- Gd₂Pt₅Si₂ (gadolinium platinum silicide) (P4/mmm): HSE06 hybrid DFT theoretical band gap 0.00 eV
- TiSi₃O₈ (P2/m), +1.5% isotropic strain within the (001) plane: optB88-vdW (remark: doubtful) effective mass of electrons 1.13 mₑ
- Cr-Co compound CrCo₇ (P6̄m2): DFT-LDA (remark: doubtful; without LO-TO splitting) maximum zone-center phonon frequency (no LO-TO splitting) 327 cm^-1
- NaLiZnTe₂ (sodium lithium zinc telluride) (I4̄m2): GGA-PBEsol mean atomic volume 25.8 Å^3/atom
- MgHg₂STe₂ (I4̄m2), -1% isotropic strain within the (110) plane: HSE06 hybrid DFT theoretical band gap 0.98 eV
- Mg2SiO4 (P-3m1): r2SCAN meta-GGA median energy of optical excitations 13.24 eV
- bismuthinite (Bi₂S₃) (Pnma), under 2 GPa pressure: B3PW91 theoretical minimum direct band gap 2.346 eV [measured: Bi2S3 (Pnma): smallest direct gap 1.7 eV (electrodeposited film)]
- CrNb₄CN₄ (I4mm): SevenNet-l3i5 (machine-learned potential) mean atomic volume 11.0 Å^3/atom